Calculated properties

tetragonal HfZrSn (I4mm) was studied in optB88-vdW, where its electronic DOS in a window of about ±0.2 eV centered on the Fermi energy equals 0.609 states/eV per atom and its average v<sub>F</sub> equals 2.925 10⁵ m/s.

Within DFT-HSE06, Ba2N (P4/nmm) (on the lattice of Ba2O) is found to have an electronic DOS in a window of about ±0.2 eV centered on the Fermi energy of 0.416 states/eV per atom.

monoclinic Mg<sub>2</sub>La<sub>2</sub>Au<sub>2</sub>Si<sub>3</sub>Ge (C2) was studied in DFT-r2SCAN, where its electronic DOS in a window of about ±0.2 eV centered on the Fermi energy equals 0.342 states/eV per atom.

VNi2Si2 (I4/mmm) was studied in HSE12s, where its electronic DOS in a window of about ±0.2 eV centered on the Fermi energy equals 0.270 states/eV per atom, its degree of spin polarisation around E<sub>F</sub> equals -27.99 % and its largest local spin magnetic moment μ<sub>spin</sub> equals 1.925 μ_B.

Within DFT-r2SCAN, ZrZn2Ga (P4/mmm) is found to have an electronic DOS in a window of about ±0.2 eV centered on the Fermi energy of 0.287 states/eV per atom, an average v<sub>F</sub> of 6.928 10⁵ m/s, a ħω_p (directional average) of 5.015 eV, an in-plane Drude plasma frequency of 5.213 eV, an ω<sub>p</sub> ∥ c of 4.594 eV and a bulk resistivity × MFP, directional mean of 15.64 10⁻¹⁶ Ω m².

Within DFT-r2SCAN, cubic Pt<sub>6</sub>AgSb (Fm-3m) (keeping the Pt<sub>6</sub>CuSb lattice) is found to have an electronic DOS in a window of about ±0.2 eV centered on the Fermi energy of 0.659 states/eV per atom.

tetragonal CuPt<sub>4</sub>Al<sub>5</sub> (P4/m) was studied in DFT-HSE06, where its electronic DOS in a window of about ±0.2 eV centered on the Fermi energy equals 0.266 states/eV per atom.

1T-TaS2 (P-3m1) (-1.2% biaxial strain in the (0001) plane) was studied in DFT (LDA), where its electronic DOS in a window of about ±0.2 eV centered on the Fermi energy equals 0.416 states/eV per atom, its average v<sub>F</sub> equals 6.203 10⁵ m/s, its strain-induced change in total energy equals 3.430 meV atom⁻¹ and its average in-plane stress (tensile positive) equals -2.895 GPa.

Y4AsS3 (I4/mmm) (on the lattice of Y4SbS3) was studied in DFT-PBEsol, where its electronic DOS in a window of about ±0.2 eV centered on the Fermi energy equals 0.424 states/eV per atom.

Within MS2, tetragonal Ni<sub>2</sub>AgGa (I4/mmm) is found to have an electronic DOS in a window of about ±0.2 eV centered on the Fermi energy of 0.363 states/eV per atom and an average v<sub>F</sub> of 6.524 10⁵ m/s.

trigonal BaCaAu<sub>2</sub>Bi<sub>2</sub> (P-3m1) (keeping the BaCaAu<sub>2</sub>Sb<sub>2</sub> lattice) was studied in WC, where its electronic DOS in a window of about ±0.2 eV centered on the Fermi energy equals 0.148 states/eV per atom.

trigonal Zn<sub>2</sub>ZrN<sub>2</sub> (P-3m1) (keeping the Mg<sub>2</sub>ZrN<sub>2</sub> lattice) was studied in r2SCAN+SOC, where its electronic DOS in a window of about ±0.2 eV centered on the Fermi energy equals 0.094 states/eV per atom.

V3C4 (Immm) was studied in DFT-PBEsol, where its electronic DOS in a window of about ±0.2 eV centered on the Fermi energy equals 0.708 states/eV per atom.

hexagonal CrRh<sub>2</sub> (P6<sub>3</sub>/mmc) (+2% equibiaxial strain in (11-20), other strain components zero) was studied in DFT (LDA), where its electronic DOS in a window of about ±0.2 eV centered on the Fermi energy equals 0.821 states/eV per atom, its strain-induced change in total energy equals 21.10 meV atom⁻¹ and its average in-plane stress (tensile positive) equals 12.79 GPa.

tetragonal Hf<sub>3</sub>Ru<sub>2</sub>Co (P4/mmm) was studied in SOGGA, where its electronic DOS in a window of about ±0.2 eV centered on the Fermi energy equals 0.538 states/eV per atom.

trigonal Cd<sub>3</sub>Sb<sub>2</sub> (P-3m1) was studied in DFT-r2SCAN, where its electronic DOS in a window of about ±0.2 eV centered on the Fermi energy equals 0.280 states/eV per atom, its ħω_p (directional average) equals 3.740 eV, its in-plane Drude plasma frequency equals 3.994 eV, its ω<sub>p</sub> ∥ c equals 3.171 eV, its bulk resistivity × MFP, directional mean equals 27.84 10⁻¹⁶ Ω m² and its ab-plane ρ × λ equals 24.56 10⁻¹⁶ Ω m².

Within DFT-PBEsol, hexagonal Pd<sub>2</sub>CuZn<sub>6</sub> (P-62m) is found to have an electronic DOS in a window of about ±0.2 eV centered on the Fermi energy of 0.254 states/eV per atom.

tetragonal AgCu<sub>4</sub> (I4/m) was studied in SCAN+rVV10, where its electronic DOS in a window of about ±0.2 eV centered on the Fermi energy equals 0.282 states/eV per atom.

Within DFT-r2SCAN, tetragonal LaCuAl<sub>6</sub> (P4/mmm) is found to have an electronic DOS in a window of about ±0.2 eV centered on the Fermi energy of 0.239 states/eV per atom, a Hill-averaged shear modulus G<sub>H</sub> of 48.09 GPa, a polycrystalline Young's modulus (Hill) of 120.8 GPa, an elastic tensor component C<sub>11</sub> of 119.5 GPa, an elastic tensor component C<sub>12</sub> of 54.81 GPa and an elastic tensor component C<sub>13</sub> of 60.97 GPa.

Within HISS, tetragonal LaIrSb (I4<sub>1</sub>md) is found to have an electronic DOS in a window of about ±0.2 eV centered on the Fermi energy of 0.318 states/eV per atom.

trigonal Pd<sub>2</sub>AuInSn (P3m1) was studied in r2SCAN-L, where its electronic DOS in a window of about ±0.2 eV centered on the Fermi energy equals 0.430 states/eV per atom.

CoNi7 (Fm-3m) was studied in HISS (remark: doubtful), where its electronic DOS in a window of about ±0.2 eV centered on the Fermi energy equals 0.304 states/eV per atom.

Within TASK, FeCo4Pd (P3m1) (on the lattice of FeCo4Ni) is found to have an electronic DOS in a window of about ±0.2 eV centered on the Fermi energy of 0.812 states/eV per atom, a degree of spin polarisation around E<sub>F</sub> of -69.86 % and a largest local spin magnetic moment μ<sub>spin</sub> of 2.805 μ_B.

FeCu2Ga4 (I4/mmm) (on the lattice of FeCu2Al4) was studied in optB86b-vdW, where its electronic DOS in a window of about ±0.2 eV centered on the Fermi energy equals 0.524 states/eV per atom, its degree of spin polarisation around E<sub>F</sub> equals -28.14 % and its largest local spin magnetic moment μ<sub>spin</sub> equals 0.538 μ_B.

Within DFT-PBEsol, W3Ta (P4/mmm) is found to have an electronic DOS in a window of about ±0.2 eV centered on the Fermi energy of 0.364 states/eV per atom, an average v<sub>F</sub> of 7.860 10⁵ m/s, a Hill-averaged shear modulus G<sub>H</sub> of 132.5 GPa, a polycrystalline Young's modulus (Hill) of 346.1 GPa, an elastic tensor component C<sub>11</sub> of 468.2 GPa and an elastic tensor component C<sub>12</sub> of 225.6 GPa.

Within DFT (LDA), tetragonal Ti<sub>4</sub>Zn (I4/mmm) ((100) plane strained biaxially by +1.2%) is found to have an electronic DOS in a window of about ±0.2 eV centered on the Fermi energy of 1.335 states/eV per atom.

Within r2SCAN+rVV10+SOC, tetragonal LaPt<sub>2</sub>Ge<sub>2</sub> (I4/mmm) is found to have an electronic DOS in a window of about ±0.2 eV centered on the Fermi energy of 0.566 states/eV per atom.

Within DFT-PBEsol, cubic NiSn<sub>2</sub> (Fm-3m) is found to have an electronic DOS in a window of about ±0.2 eV centered on the Fermi energy of 0.401 states/eV per atom, an average v<sub>F</sub> of 8.402 10⁵ m/s, a Hill-averaged shear modulus G<sub>H</sub> of 35.12 GPa, a polycrystalline Young's modulus (Hill) of 93.87 GPa, an elastic tensor component C<sub>11</sub> of 160.0 GPa and an elastic tensor component C<sub>12</sub> of 63.43 GPa.

Within rVV10, 2H-niobium disulfide (under uniaxial strain of +1% in the [11-20] direction) is found to have an electronic DOS in a window of about ±0.2 eV centered on the Fermi energy of 0.971 states/eV per atom, a strain-induced change in total energy of 0.916 meV atom⁻¹ and a stress along the uniaxial loading direction (positive for tension) of 1.409 GPa.

Within r2SCAN+SOC, orthorhombic HfTaNb (Imma) (keeping the HfTaW lattice) is found to have an electronic DOS in a window of about ±0.2 eV centered on the Fermi energy of 1.693 states/eV per atom.

trigonal MgHfCu<sub>2</sub>Ga<sub>2</sub> (P-3m1) was studied in DFT-PBEsol, where its electronic DOS in a window of about ±0.2 eV centered on the Fermi energy equals 0.274 states/eV per atom, its Hill-averaged shear modulus G<sub>H</sub> equals 56.48 GPa, its polycrystalline Young's modulus (Hill) equals 140.6 GPa, its elastic tensor component C<sub>11</sub> equals 224.8 GPa, its elastic tensor component C<sub>12</sub> equals 66.59 GPa and its elastic tensor component C<sub>13</sub> equals 36.95 GPa.

Within DFT-r2SCAN, trigonal Ti<sub>3</sub>SSe<sub>3</sub>Te<sub>2</sub> (P3m1) is found to have an electronic DOS in a window of about ±0.2 eV centered on the Fermi energy of 0.340 states/eV per atom.